Compound  Case  Method  Theoretical E_g [eV]  expt.
monoclinic Ga2O3  biaxially strained by +3% in the (001) plane  GLLB-SC  3.94  unstrained Ga2O3 (β, C2/m): band gap = 4.85 eV (approximate)